First-principles data

[GGA-PBEsol] Ta2Si3C4Ge in I-4m2, -4.5% biaxial strain in the (110) plane, other dimensions held: near-Fermi-level density of states (DOS, window half-width ≈ 0.2 eV) = 0.517 states/eV per atom, energy relative to the unstrained structure = 70.11 meV/atom, average in-plane stress (σxx + σyy)/2 (tensile > 0) = -20.26 GPa
[rev-vdW-DF2] W4Nb3Mo in Cm, +1.5% biaxial strain in the (001) plane, other dimensions held: near-Fermi-level density of states (DOS, window half-width ≈ 0.2 eV) = 0.503 states/eV per atom